Simulation summary

1. Mo₆VNb (P4/mmm), Ti_Mo center (site 2 of 3), 1 out of 24: MACE-MPA-0 (machine-learned potential) ΔE_sub -0.2 eV
2. 211 MAX phase AlNb₂C, Be_Al center, 1 out of 8: DFT (PBEsol) ΔE_sub 1.4 eV
3. AlPtHf (P6̄2m), Pd_Pt center (next to 3 Al and 6 Hf), 1 out of 9: HSE06 hybrid DFT ΔE_sub 0.9 eV
4. V₂Hf₂C₃ (C2/m), Y_Hf center, 1 out of 10: DFT (PBEsol) ΔE_sub 1.4 eV
5. indium monotelluride (Fm3̄m), Si_In center, 1 out of 16: DFT (PBEsol) ΔE_sub 1.1 eV
6. BaInAuGe2 (I4mm), Sn substituting for Ge, 1 in 10: r2SCAN meta-GGA ΔE_sub -0.1 eV
7. BiAcNa₂Se₄ (P2/m), Ba_Ac center, 1 out of 4: DFT (PBEsol) ΔE_sub 2.0 eV
8. Mo₂W₃NbC₃ (P3m1), Mn_Nb center, 1 out of 4: r2SCAN+rVV10 ΔE_sub 1.8 eV
9. GaSrSiH (P3m1), Ge_Ga center, 1 out of 9: DFT (PBEsol) (remark: doubtful) ΔE_sub 0.8 eV
10. chalcopyrite cadmium tin arsenide (I4̄2d), Te_Sn center, 1 out of 8: HSE06 hybrid DFT (remark: doubtful: it includes the strain energy of another functional's geometry) ΔE_sub 2.3 eV
11. CdCu₂SiS₄ (Pmn2₁), Fe_Cu center, 1 out of 8: DFT (PBEsol) ΔE_sub 1.1 eV
12. AgCd2InSe4 (I-42m), Au substituting for Ag, 1 in 4: r2SCAN meta-GGA ΔE_sub 0.7 eV
13. Sn₃Cd₂MgO₆ (P1), Ga_Cd center (site 1 of 2), 1 out of 4: PBEsol+D3(BJ) (remark: doubtful: it includes the strain energy of another functional's geometry) ΔE_sub 0.1 eV
14. GaNiPt₂ (P4/mmm), Sn_Ga center, 1 out of 8: DFT (PBEsol) ΔE_sub 0.4 eV
15. Ta3Ni (Pm-3n), Fe substituting for Ni, 1 in 8: DFT-LDA (remark: doubtful: it includes the strain energy of another functional's geometry) ΔE_sub -0.2 eV
16. nickel orthosilicate spinel, C_Si center, 1 out of 4: optPBE-vdW (remark: doubtful: it includes the strain energy of another functional's geometry) ΔE_sub 6.5 eV